Calculated properties

adsorbed Si2H6 on the Si-terminated tetragonal-phase MoSi2(112) slab with a preadsorbed C6H6 coverage of 1.8 nm⁻², 1.65 nm² cell / optB88-vdW//rev-vdW-DF2 (remark: the same calculation in rev-vdW-DF2 missed its lab check on clean surfaces) / adsorption energy E_ads (negative = bound) -0.63 eV
SiHCl3 adsorbed on GaN(0001), with NH2 on three in four of the top Ga atoms and NH3 on the rest, coverage 0.95 per nm², intact / HSE06-D3//r2SCAN+rVV10 (remark: not checked against measurements; the slab has an unscreened polarization field) / adsorption energy (negative if bound) -0.45 eV
SiCl4* on Si-terminated PtSi(011) (b < a < c) at a preadsorbed F coverage of 5.1 nm⁻², 1.58 nm² cell / rev-vdW-DF2 (remark: this method missed its lab check on clean surfaces) / adsorption energy E_ads (negative = bound) -0.35 eV / change in adsorption energy relative to the clean surface (positive = weaker binding) 0.04 eV
CH3 adsorbed on Al-terminated γ-TiAl(110) precovered with 4.4 N(CH3)2 per nm², 1.37 nm² cell / RPBE//rev-vdW-DF2 (remark: the same calculation in rev-vdW-DF2 missed its lab check on clean surfaces) / adsorption energy E_ads (negative = bound) -0.98 eV / change in adsorption energy relative to the clean surface (positive = weaker binding) 0.59 eV
pyridine adsorbed on bare anatase TiO2(001), coverage 0.78 per nm², intact / rev-vdW-DF2//r2SCAN+rVV10 (remark: the real surface's reconstruction is left out; the surface is metastable, as it has a lower form; a bond of the surface opens) / adsorption energy (negative if bound) -1.39 eV
MoOF4 adsorbed on Mo(110) precovered with 7.1 CH3 per nm², 1.12 nm² cell / optB88-vdW//rev-vdW-DF2 (remark: the same calculation in rev-vdW-DF2 missed its lab check on clean surfaces; the layer rearranges into a higher form than its reference, and a lower one may exist) / adsorption energy E_ads (negative = bound) -1.89 eV
atomic I adsorbed on Ru(0001) precovered with 1.9 (MeCp) per nm², 1.59 nm² cell / r2SCAN+rVV10//rev-vdW-DF2 (remark: the same calculation in rev-vdW-DF2 missed its lab check on clean surfaces) / adsorption energy E_ads (negative = bound) -3.89 eV
NiCp(NO) adsorbed on Ni/Si-terminated NiSi(111) precovered with 5.2 Cl per nm², 1.16 nm² cell / RPBE//rev-vdW-DF2 (remark: the same calculation in rev-vdW-DF2 missed its lab check on clean surfaces; the layer rearranges into a higher form than its reference, and a lower one may exist; the search may have missed a lower arrangement of the layer) / adsorption energy E_ads (negative = bound) 0.42 eV / change in adsorption energy relative to the clean surface (positive = weaker binding) 1.74 eV
adsorbed ClF3 on clean InP(110), coverage 0.68 per nm², intact / r2SCAN+rVV10 (remark: this method missed its lab check; at best metastable, as a reacted form is lower in r2SCAN+rVV10) / adsorption energy (negative if bound) -1.47 eV
NiCl2 adsorbed on Ni-terminated δ-Ni2Si(100) (axes b < a < c) precovered with 22.9 Ni per nm², 1.05 nm² cell / RPBE//rev-vdW-DF2 (remark: the same calculation in rev-vdW-DF2 missed its lab check on clean surfaces; a bond is so stretched that an adsorbate may be little more than its pieces; an adsorbed state may be short-lived; it may split as it lands) / adsorption energy E_ads (negative = bound) -2.91 eV / change in adsorption energy relative to the clean surface (positive = weaker binding) -0.17 eV
CH3CH2CH3* on Al/Cu-terminated θ-CuAl2(101) / rev-vdW-DF2 (remark: this method missed its lab check) / adsorption energy E_ads (negative = bound) -0.27 eV / E_f (vs. CH4(g), H2(g)) 1.06 eV
AlH(CH3)2 adsorbed on Al/Sc-terminated Al3Sc(111) precovered with 8.6 Br per nm², 1.16 nm² cell / RPBE//rev-vdW-DF2 (remark: the same calculation in rev-vdW-DF2 missed its lab check on clean surfaces) / adsorption energy E_ads (negative = bound) 0.36 eV
Ti(N(CH3)2)4 adsorbed on Si-terminated C54-TiSi2(111) precovered with 13.2 H per nm², 1.82 nm² cell / r2SCAN+rVV10//rev-vdW-DF2 (remark: the same calculation in rev-vdW-DF2 missed its lab check on clean surfaces; the surface itself rearranges; the layer rearranges into a lower form than its reference; the layer has a lower arrangement that the search missed; the search may have missed a lower arrangement of the layer; may include a further rebuilding of the surface) / adsorption energy E_ads (negative = bound) -1.69 eV
Si(100)-(2×1) with one NH2 and one H on each dimer (NH2 all on the same side of the row) and adsorbed CO2, coverage 0.85 per nm², intact / HSE06-D3//r2SCAN+rVV10 (remark: not checked against measurements; at best metastable, as a reacted form is lower in r2SCAN+rVV10) / adsorption energy (negative if bound) -0.25 eV
MeOH adsorbed on β-Si3N4(0001) with 6.0 Cl and 6.0 NH per nm², coverage 0.67 per nm², intact / rev-vdW-DF2//r2SCAN+rVV10 (remark: not checked against measurements) / adsorption energy (negative if bound) -0.21 eV
NH2 on freestanding 1L-MoSe2, coverage 0.66 per nm², intact / HSE06-D3//r2SCAN+rVV10 (remark: not checked against measurements) / adsorption energy (negative if bound) -0.23 eV
N2O adsorbed on Ir(111) precovered with 1.9 hfac per nm², 1.61 nm² cell, hfac: hexafluoroacetylacetonate / rev-vdW-DF2 (remark: this method missed its lab check on clean surfaces) / adsorption energy E_ads (negative = bound) -0.44 eV
CH3CH(CH3)CH3 adsorbed on Al-terminated Ni2Al3(10-11) / RPBE//rev-vdW-DF2 (remark: the same calculation in rev-vdW-DF2 missed its lab check) / adsorption energy E_ads (negative = bound) 0.14 eV / E_f (vs. CH4(g), H2(g)) 2.51 eV
SiH3Cl on Si-precovered (8.9 nm⁻²), Si-terminated Mo3Si(110), 1.35 nm² cell / r2SCAN+rVV10//rev-vdW-DF2 (remark: the same calculation in rev-vdW-DF2 missed its lab check on clean surfaces) / adsorption energy E_ads (negative = bound) -0.39 eV
MgCp2 adsorbed on bare cubic TaN(100), distorted, coverage 0.65 per nm², intact / rev-vdW-DF2 (remark: the same calculation in r2SCAN+rVV10 missed its lab check; partly dissociated, with a bond stretched by over 18%; the thin slab distorts; the surface is metastable, as it has a lower form) / adsorption energy (negative if bound) -1.75 eV
Si2Cl6 adsorbed on the Si-terminated (111) face of NiSi2 after preadsorption of 1.7 PF3 species per nm², 1.15 nm² cell / optB88-vdW//rev-vdW-DF2 (remark: the same calculation in rev-vdW-DF2 missed its lab check on clean surfaces) / adsorption energy E_ads (negative = bound) -0.82 eV / change in adsorption energy relative to the clean surface (positive = weaker binding) -0.17 eV
SF6 adsorbed on α-cristobalite SiO2(101) with 4.9 F per nm², coverage 0.61 per nm², intact / rev-vdW-DF2//r2SCAN+rVV10 (remark: not checked against measurements) / adsorption energy (negative if bound) -0.19 eV
c-C(CCH2)CHCHCHCH on CoSi2(110) with mixed Co/Si termination / rev-vdW-DF2 (remark: this method missed its lab check) / adsorption energy E_ads (negative = bound) -2.97 eV / E_f (vs. CH4(g), H2(g)) 7.21 eV
acetic acid adsorbed on amorphous Ta2O5 with 4.7 OH per nm², coverage 0.79 per nm², intact / RPBE-D3//r2SCAN+rVV10 (remark: not checked against measurements; one small patch, and a learned potential made the glass; the surface is metastable, as it has a lower form; at best metastable, as a reacted form is lower in r2SCAN+rVV10) / adsorption energy (negative if bound) -0.99 eV
AlCl3 on NiAl(110), Al/Ni-terminated, precovered with EtCp at 3.0 nm⁻², 1.64 nm² cell / RPBE//rev-vdW-DF2 (remark: the same calculation in rev-vdW-DF2 missed its lab check on clean surfaces) / adsorption energy E_ads (negative = bound) -0.16 eV
HCHO adsorbed on Rh(111) precovered with 1.3 hfac per nm², 1.57 nm² cell, hfac: hexafluoroacetylacetonate / RPBE//rev-vdW-DF2 (remark: the same calculation in rev-vdW-DF2 missed its lab check on clean surfaces) / adsorption energy E_ads (negative = bound) -0.33 eV
SiMe3(NHSiMe3) adsorbed on bare bixbyite Y2O3(111), coverage 0.52 per nm², intact / rev-vdW-DF2//r2SCAN+rVV10 (remark: not checked against measurements) / adsorption energy (negative if bound) -1.32 eV
RuCp2 adsorbed on bare WC(0001), ending in W, coverage 1.14 per nm², intact / r2SCAN+rVV10 (remark: this method missed its lab check; partly dissociated, with a bond stretched by over 18%) / adsorption energy (negative if bound) -3.49 eV
GaMe3 adsorbed on bare NiO(100), coverage 0.73 per nm², intact / HSE06-D3//r2SCAN+rVV10 (remark: not checked against measurements; no Hubbard U) / adsorption energy (negative if bound) -1.56 eV
C2H5SH* on an otherwise adsorbate-free Au(111) facet, coverage 0.86 per nm², intact / rev-vdW-DF2 (remark: the same calculation in r2SCAN+rVV10 missed its lab check; the real surface's reconstruction is left out) / adsorption energy (negative if bound) -0.78 eV
Ru(EtCp)2 adsorbed on fluorinated bixbyite In2O3(111), with 3.4 bridging F per nm², coverage 0.56 per nm², intact / rev-vdW-DF2//r2SCAN+rVV10 (remark: not checked against measurements) / adsorption energy (negative if bound) -1.11 eV
Al(N(CH3)2)(CH3)2 adsorbed on Al-terminated D023-ZrAl3(110) / optB88-vdW//rev-vdW-DF2 (remark: the same calculation in rev-vdW-DF2 missed its lab check; some starts fell apart, so it may be short-lived) / adsorption energy E_ads (negative = bound) -1.97 eV / energy of formation from Al(s), CH4(g), NH3(g) and H2(g) 0.63 eV